Hacac on Mo(110), Hacac: acetylacetone (enol)
functional: rev-vdW-DF2
change in zero-point energy upon adsorption: -0.07 eV
total net Bader charge summed over the adsorbate atoms: -1.18 e
adsorbate-induced work function change, one adsorbate per 1.12 nm²: -0.87 eV
largest harmonic frequency of the adsorbed species: 3069 cm-1

single-atom I adsorbate on the Ru(0001) facet
functional: rev-vdW-DF2
change in zero-point energy upon adsorption: 0.02 eV
total net Bader charge summed over the adsorbate atoms: -0.13 e
adsorbate-induced work function change, one adsorbate per 1.02 nm²: -0.36 eV
largest harmonic frequency of the adsorbed species: 133 cm-1